α-cristobalite SiO2(101) with 4.9 single silanols per nm², band of the skeletal bend at CH bonded to two C and O (mixed with the skeletal bend at Al bonded to C and three O; rock of CH3 bonded to C; one mode per cell) at the reacting site after the step O-SiMe3* + AlMe2(OiPr) → O-AlMe(OiPr)* + SiMe4 (earlier: SiMe3(NMe2) binds at O-H and loses NMe2 as HNMe2), 1.6 nm² cell | r2SCAN+rVV10 (remark: such values missed their lab check in r2SCAN+rVV10; the product may have lower forms) | harmonic frequency 439 cm⁻¹ | harmonic vibrational frequency upon H-to-D isotopic substitution 397 cm⁻¹